Computed values

[LAK] O vacancy in a stack of amorphous Al2O3 sandwiched between W(110) electrodes, with an excess of 6.2 O per nm², 1.3 Å from the electrode's outer plane at interface 1, at a site bonded to 1 Al + 3 W, 8.8×10¹³ per cm² (remark: one site in one model; includes a wider rearrangement of the stack; not checked against measurements): formation energy with E_F at the electrode Fermi level, relative to O2 molecules = 4.16 eV, scavenging energy for moving this site's O to an interstitial site inside the electrode (negative = favourable) = 4.95 eV, ΔE for O transfer from this site to the nearest interface (negative = exothermic) = -0.14 eV
[LAK] V_N in a TiN(001)/a-ZrO2/TiN(001) stack, 4.2 Å inside the electrode from interface 1, at a site bonded to 6 Ti, 8.6×10¹³ per cm² (remark: one site in one model; not checked against measurements): formation energy with E_F at the electrode Fermi level, relative to N2 molecules = 2.69 eV
[LAK] lanthanum on titanium's site in a stack of monoclinic HfO2(001) sandwiched between Ti3AlC(001) electrodes, in the electrode's outer plane at interface 1, at a site bonded to 4 Al + 1 C + 1 O, 7.5×10¹³ per cm² (remark: one site in one model; far spins add noise; not checked against measurements): defect formation energy at the Fermi energy of the electrode relative to double-hcp lanthanum and hcp titanium = 1.08 eV
[LAK] substitutional C at the O site in an amorphous HfO2 stack between TiN(001) electrodes with 5.2 extra O/nm², 8.1 Å from the electrode's outer plane at interface 1, in the amorphous HfO2, at a site bonded to 4 Hf, 8.6×10¹³ per cm² (remark: one site in one model; the defect moves or rebonds away from this site; includes another atom's leaving its site; includes a wider rearrangement of the stack; not checked against measurements): defect formation energy at the Fermi energy of the electrode relative to graphite and O2 molecules = 8.16 eV
[HSE06] substitutional F_O in a TiN(111)/o-Hf0.5Zr0.5O2/TiN(111) stack, 1.4 Å from the electrode's outer plane at interface 2, at a site bonded to 2 Hf + 3 Ti, 6.3×10¹³ per cm² (remark: one site in one model; the defect moves or rebonds away from this site; run without spin; not checked against measurements): ΔE_f at the gate-electrode Fermi level, F2 and O2 molecules as references = 1.10 eV
[HSE06] O_i in a supercell of amorphous Al2O3 between TiN(001) electrode slabs, 2.0 Å from the electrode's outer plane at interface 2, 8.6×10¹³ per cm² (remark: one site in one model; includes a wider rearrangement of the stack; not checked against measurements): formation energy with E_F at the electrode Fermi level, relative to O2 molecules = -4.25 eV
[PBEsol] a Mo vacancy in a stack of amorphous Al2O3 between Mo(110) electrodes with 6.2 more O per nm², 4.4 Å inside the electrode from interface 1, at a site bonded to 14 Mo, 8.9×10¹³ per cm² (remark: one site in one model; not checked against measurements): formation energy at the electrode's Fermi level (against bcc Mo) = 3.02 eV
[PBEsol] oxygen vacancy in TaN(001)/a-SiO2/TaN(001) stack with 4.0 extra O atoms per nm², 2.2 Å from the electrode's outer plane at interface 1, at a site bonded to 1 Si + 1 Ta, 8.0×10¹³ per cm² (remark: one site in one model; not checked against measurements): formation energy with E_F at the electrode Fermi level, relative to O2 molecules = 5.87 eV, ΔE for O transfer from this site to the nearest interface (negative = exothermic) = 2.41 eV